First-principles data

compound	system	theory	remark	²⁹Si isotropic hyperfine coupling constant [MHz]	²⁹Si anisotropic HFCC A_aniso (A∥ = A_iso + 2A_aniso) [MHz]
zircon-type ZrSiO4	La_Zr–V_O, charge +2, spin 1/2, about C1 symmetry, nucleus: Si with 4 O at 1.60 to 1.65 Å, 1.65 Å from the atom with the most spin	r2SCAN on HSE06 geometries	the defect's images may have set the spin's place; the isotropic part lacks core polarization	24.7	-0.66